DFT results

detailed balance with unit sticking on rev-vdW-DF2 predicts that surface-bound PF3 on aluminum-terminated NiAl(100) (remark: this method missed its lab check on binding energies) has a log10 k_des(200 °C) in s⁻¹ of -8.1, a log10 k_des(300 °C) in s⁻¹ of -3.9 and a log10 k_des(400 °C) in s⁻¹ of -1.0.

detailed balance with unit sticking on RPBE//rev-vdW-DF2 gives Al(N(CH3)2)2Cp adsorbed on Al-terminated D023-ZrAl3(110) (remark: the same calculation in rev-vdW-DF2 missed its lab check on binding energies) a log10 k_des(200 °C) in s⁻¹ of 10.2, a log10 k_des(300 °C) in s⁻¹ of 12.0 and a log10 k_des(400 °C) in s⁻¹ of 13.3.